Computed values

At the r2SCAN+rVV10 level, tetragonal ordered PbSe0.5S0.5 (P4/mmm) (remark: doubtful: the cell and its end members may not have kept one structure) shows an energy relative to the composition-weighted average of PbS and PbSe in their Fm-3m forms of 13.64 meV/atom.
At the LDA level, Pb4Se3S (Pm-3m) (remark: doubtful: it includes the strain energy of another functional's geometry) shows an energy relative to the composition-weighted average of PbS and PbSe in their Fm-3m forms of 9.503 meV/atom.
According to PBE0, cubic ordered PbSe0.25S0.75 (Pm-3m) (remark: doubtful: it includes the strain energy of another functional's geometry) has an energy relative to the composition-weighted average of PbS and PbSe in their Fm-3m forms of 9.350 meV/atom.